* La2Si2O7 [C2/m]: HSE06 hybrid DFT calculated minimum direct band gap 6.30 eV